First-principles data

At the r2SCAN+rVV10 level, (SF3)(BF4) (P23) (no spin) shows a crystal density of 2.23 g/cm³ and an atomization energy per atom of 4.06 eV atom⁻¹.
At the r2SCAN level, HfTi2N3 (P-3m1) shows a crystal density of 8.55 g/cm³, an energy relative to the most stable decomposition products of 37 meV atom⁻¹, an atomization energy per atom of 6.91 eV atom⁻¹ and a density of states at the Fermi level of 0.35 per eV per atom.
At the r2SCAN level, CaCu2 (#194) shows a crystal density of 5.39 g/cm³, an energy relative to the most stable decomposition products of 33 meV atom⁻¹, an atomization energy per atom of 3.37 eV atom⁻¹ and a density of states at the Fermi level of 0.45 per eV per atom.
According to r2SCAN+rVV10, BeHfTe (Cmcm) has a crystal density of 8.72 g/cm³, an energy relative to the most stable decomposition products of -39 meV atom⁻¹, an atomization energy per atom of 5.02 eV atom⁻¹ and a density of states at the Fermi level of 0.21 per eV per atom.
According to r2SCAN, Nb6C5H (#12) has a crystal density of 7.64 g/cm³, an energy relative to the most stable decomposition products of 10 meV atom⁻¹, an atomization energy per atom of 7.22 eV atom⁻¹ and a density of states at the Fermi level of 0.35 per eV per atom.
According to r2SCAN, Al2Th2O5S2 (#139) has a crystal density of 6.46 g/cm³, an energy relative to the most stable decomposition products of 203 meV atom⁻¹ and an atomization energy per atom of 6.69 eV atom⁻¹.
According to r2SCAN, CuBO2 (I-4m2) has a crystal density of 5.21 g/cm³, an energy relative to the most stable decomposition products of 178 meV atom⁻¹ and an atomization energy per atom of 5.59 eV atom⁻¹.
According to r2SCAN+rVV10, Bi3Se4 (#166) has a crystal density of 7.69 g/cm³, an energy relative to the most stable decomposition products of 76 meV atom⁻¹, an atomization energy per atom of 2.98 eV atom⁻¹ and a density of states at the Fermi level of 0.37 per eV per atom.